CoCu (R-3m) (at 10 GPa) was studied in SCAN+rVV10 (remark: doubtful: it includes the strain energy of another functional's geometry), where its enthalpy difference with respect to the P-3m1 structure equals 70.11 meV atom⁻¹.